Formula; System; Functional; Remark; Intrinsic Ec from the steepest slope of the path (forward) [MV/cm]; Intrinsic coercive field for backward switching, from the steepest slope of the energy path [MV/cm]
strontium-doped Hf0.5Zr0.5O2 in the polar Pca2_1 phase, Sr on 3.12% of cation sites with compensating V_O on 1.56% of O sites; (001) film at -1% biaxial strain, one quasi-random Zr16Hf15SrO63 cell, uniform polarization reversal with the polar and spacer layers swapping roles; LDA; "the same calculation in r2SCAN+rVV10 missed its lab check; real films switch at far lower fields"; 10.4; 9.3